| Crystal | System | Theory | Result |
|---|---|---|---|
| Cl-covered W(110) (5.3 Cl atoms per nm² on the terrace) | etch step *WCl4 + *Cl → WCl5(g) (the W is an adatom, and takes Cl from the terrace), simulation cell with a 1.13 nm² cross-section parallel to the surface | r2SCAN+rVV10 | Bader charge of the reacting Cl atom at the transition state -0.58 e |
| NiCl2 surface with (10-14) orientation | ligand transfer Cl* + CF3COOH → CF3COO* + HCl, which hands CF3COO to a top Ni atom (originally bonded to 5 Cl), simulation cell with a 1.44 nm² cross-section parallel to the surface | r2SCAN+rVV10 | Bader charge of the reacting Cl atom at the transition state -0.33 e; Bader charge of the reacting H atom at the transition state 0.39 e |